Calculated properties

tetragonal CrPt9Al2 (P4/mmm) by DFT-r2SCAN -> Drude plasma frequency 3.42 eV, root-mean-square Fermi velocity 2.73 ×10⁵ m/s, ρ·λ 12.9 ×10⁻¹⁶ Ω m², lowest plasma frequency ωp 2.68 eV, maximum plasma frequency 3.74 eV, ρλ product along the best axis 10.9 ×10⁻¹⁶ Ω m²
monoclinic Ba6PdSb2N (P21/c) by r2SCAN+rVV10 -> closest Ba–N contact distance 2.73 Å, closest Ba–Pd contact distance 3.09 Å, closest Ba–Sb contact distance 3.46 Å
MgCo2Si (P4/mmm) by DFT-r2SCAN -> g(EF) 0.23 per eV per atom
monoclinic K2Ti8O17 (C2/m) by DFT-r2SCAN -> E_hull 14 meV atom⁻¹, E_coh per atom 6.45 eV/atom, density 3.43 g/cm^3